{"compound": "H2AsPZrO6", "space_group": "P3m1, no. 156", "method": "HSE06+D3", "remark": "doubtful: the cell and its end members may not have kept one structure", "energy of mixing from H2P2ZrO6 and H2As2ZrO6 in the P-3m1 structure [meV/atom]": 2.632}